DFT results

compound & space group & experimental value & theory & formation energy per atom [eV atom⁻¹] \\
\hline
magnesium hafnium nitride (Mg$_2$Hf$_5$N$_8$) & No. 12 & - & r²SCAN & -1.65 \\
La$_6$GeTe$_7$ & No. 146 & - & r2SCAN+rVV10 & -1.79 \\
lanthanum titanium niobium oxide (LaTiNbO$_6$) & No. 19 & - & r²SCAN & -3.39 \\
Ca3MgSi4O12 & Ia-3 & - & r²SCAN & -3.17 \\
TiNiZn2 & Fm-3m & - & r²SCAN & -0.23 \\
tin sulfide (Sn$_3$S$_4$) & No. 14 & - & HSE06+D3 & -0.40 \\
nickel arsenide (Ni$_9$As$_8$) & No. 225 & - & r2SCAN+rVV10 & -0.24 \\
barium bismuth vanadium oxide (Ba$_2$BiVO$_6$) & No. 36 & - & r²SCAN & -2.64 \\
RuSiTe & P21/c & - & r2SCAN+rVV10 & -0.22 \\
lead platinum iridium oxide (Pb$_4$PtIr$_3$O$_{14}$) & No. 12 & - & r²SCAN & -1.03 \\
Ru3Pt & R-3m & - & r²SCAN & 0.01 \\
Ba5LaTh25P32 & P3m1 & - & r²SCAN & -1.65 \\
Ba2B2O5 & P21/c & - & r²SCAN & -2.97 \\
Na$_2$Nd$_2$Cu(BO$_3$)$_3$ & No. 46 & - & r²SCAN & -2.68 \\
iridium gallium silicide (Ir$_2$Ga$_2$Si) & No. 60 & - & r²SCAN & -0.57 \\
In$_2$GeTe & No. 115 & - & GGA-PBEsol & -0.09 \\
Ir$_2$TiAl intermetallic & No. 139 & - & OFR2 & -1.01 \\
W8MoCd & C2/m & - & r²SCAN & 0.06 \\
BaCaGeO$_4$ & No. 62 & - & r2SCAN+rVV10 & -2.79 \\
LaPt$_3$Be$_2$ intermetallic & No. 191 & - & r²SCAN & -1.02 \\
magnesium aluminum tin phosphide (MgAl$_2$SnP$_4$) & No. 7 & - & r²SCAN & -0.57 \\
titanium dioxide-II & No. 60 & TiO2 (phase not stated): formation enthalpy = -218 kcal/mol (298 K) & r2SCAN+rVV10 & -3.38 \\
GeSbAsTe$_5$ & No. 62 & - & r2SCAN+rVV10 & 0.01 \\
In15GeTe8S16 & Cm & - & HSEsol & -0.54 \\